Calculated properties

We ran transition-state theory on r²SCAN+rVV10 on WCl5 adsorbed on amorphous SiO2 with 4.1 OH per 100 Å² of surface (1.45 nm² cell) (remark: not checked against measurements; one patch of a glass that a learned potential made; the slab has a lower form) and found that its molecular desorption activation energy from the local Arrhenius slope at 250 °C is 1.09 eV, its log10 of the pre-exponential factor for molecular desorption in s⁻¹ at 250 °C is 18.0, its log10 k_des (k_des in s⁻¹) for desorption of the intact molecule at 150 °C is 5.0, its log10 k_des (k_des in s⁻¹) for desorption of the intact molecule at 250 °C is 7.5, its log10 k_des (k_des in s⁻¹) for desorption of the intact molecule at 350 °C is 9.2 and its log10 k_des (k_des in s⁻¹) for desorption of the intact molecule at 450 °C is 10.4.

We ran transition-state theory on rev-vdW-DF2//r²SCAN+rVV10 on HCOOH adsorbed on amorphous Si3N4 surface with 4.3 NH2 nm⁻² and 4.3 NH nm⁻² (1.16 nm² cell) (remark: not checked against measurements; one patch of a glass that a learned potential made; the slab has a lower form) and found that its molecular desorption activation energy from the local Arrhenius slope at 250 °C is 0.88 eV, its log10 k_des (k_des in s⁻¹) for desorption of the intact molecule at 150 °C is 7.0, its log10 k_des (k_des in s⁻¹) for desorption of the intact molecule at 250 °C is 9.0, its log10 k_des (k_des in s⁻¹) for desorption of the intact molecule at 350 °C is 10.4 and its log10 k_des (k_des in s⁻¹) for desorption of the intact molecule at 450 °C is 11.3.

We ran transition-state theory on HSE06-D3(BJ)//r²SCAN+rVV10 on MoOF4 adsorbed on a full inhibitor layer of acetic acid (bound by AcOH + OH* → C2H3O2* + H2O; 5.4 per nm²), less one molecule per cell, on amorphous Al2O3 with 7.2 OH per 100 Å² of surface (1.11 nm² cell) (remark: not checked against measurements; a better pose may have been missed; one patch of a glass that a learned potential made; the reference layer relaxed to a lower form; the slab has a lower form; with estimated vibrations) and found that its molecular desorption activation energy from the local Arrhenius slope at 400 °C is 1.01 eV, its log10 k_des (k_des in s⁻¹) for desorption of the intact molecule at 250 °C is 8.3, its log10 k_des (k_des in s⁻¹) for desorption of the intact molecule at 400 °C is 10.5 and its log10 k_des (k_des in s⁻¹) for desorption of the intact molecule at 550 °C is 11.8.